First-principles data

Calculations on orthorhombic BiRhS (space group Pca21) with HSE06 yield a computed band gap of 0.84 eV.
With r2SCAN+rVV10, we obtain for Li2B4O7 (space group P-1) a formation energy of -2.58 eV/atom. Measurements on Li2B4O7 (tetragonal, I41cd) find a formation enthalpy of -3374.4 kJ/mol (298 K).
Calculations on tetragonal AgAl (space group P4/nmm) with r²SCAN yield a net magnetic moment of 0.00 μB/atom.
Calculations on bixbyite scandium oxide with r²SCAN yield an electronic permittivity of 4.26, a lowest optical vibration of 165 cm⁻¹, a highest vibration at Γ, with the longitudinal shift of 719 cm⁻¹, a largest principal refractive index of 2.06 and a largest principal Born charge of Sc of 4.33 e. In experiments on it, the electronic permittivity is 4 (square of refractive index).
With r2SCAN+rVV10, we obtain for rhombohedral Na2CuSbBr6 (space group R3) a formation energy of -1.02 eV/atom.
With r²SCAN, we obtain for rhombohedral Na4LiMg2AlF12 (space group R3) a formation energy of -3.45 eV/atom.
With HSE06, we obtain for Ba2CaMoO6 (space group Fm-3m) a formation energy of -2.72 eV/atom.
With r2SCAN, of the electrons alone, at long wavelengths, we obtain for rhombohedral scandium carbodiimide (space group R32) a refractive index of 2.087 and a birefringence of 0.770.
With r²SCAN, we obtain for orthorhombic indium monosulfide (space group Pbca) a net magnetic moment of 0.00 μB/atom.
Calculations on trigonal NiHfS2 (space group P3m1) with HSE06 yield a computed band gap of 0.65 eV.
With r²SCAN, we obtain for cubic HfMnRh2 (space group Fm-3m) a formation energy of -0.83 eV/atom.
With Boltzmann equation in PET-MAD, on a structure that the potential relaxed and DFT didn't, we obtain for orthorhombic LuCo3O6 (space group Cmcm) (temperature: 300) a share of the lattice thermal conductivity that is tunnelling between modes at 300 K by the Boltzmann equation in a learned potential of 1 %, a share of the heat-carrying phonons' scattering that is by four-phonon collisions at 300 K by the Boltzmann equation in a learned potential of 3 % and a free path beyond which half of the heat is carried at 300 K by the Boltzmann equation in a learned potential of 36.5 nm.
With r2SCAN, for the best-conducting or the mean polarisation, we obtain for cubic Zr2RuPt (space group Fm-3m) an energy of the lowest plasmon for the best-conducting or the mean polarisation of 11.67 eV.
Calculations on tetragonal CsAgO (space group I4/mmm) with r2SCAN+rVV10 yield a net magnetic moment of 0.00 μB/atom.
Calculations on Ca6Y2NiGe (space group Amm2) with r²SCAN yield a volume of 34.6 Å³/atom.
Calculations on trigonal Pb2(BO3)I (space group P321) with HSE06 yield a computed least direct gap of 4.05 eV.
With phonons alone in PBEsol, at 300 K, we obtain for rocksalt hafnium nitride a mean free path of electrons at 300 K of 6.1 nm.
With r²SCAN, we obtain for tetragonal La2Sc4Al5 (space group I4/mmm) a volume of 22.6 Å³/atom.
Calculations on CsBa2Au3 (space group P-3m1) with PBE yield a net magnetic moment of 0.00 μB/atom.
With r2SCAN+rVV10, we obtain for monoclinic La3Ge2IBr2 (space group C2/m) a net magnetic moment of 0.00 μB/atom.
Calculations on tetragonal IrTeCl (space group P42/mmc) with r2SCAN+rVV10 yield a width of the hyperbolic range of photon energy of 0.80 eV, a chroma C* of 3, a lightness L* of 71, a redness a* of -2, a yellowness b* of 3 and a least plasma energy over polarisations of 0.33 eV.
With r²SCAN, we obtain for TbNbRu2 (space group Fm-3m) a formation energy of -0.31 eV/atom.
With DD-r2SCANH, we obtain for orthorhombic Na9H4F5 (space group Pmmn) a computed band gap of 7.92 eV.
With r²SCAN, we obtain for orthorhombic Cu7Al2Sn (space group Amm2) a net magnetic moment of 0.00 μB/atom.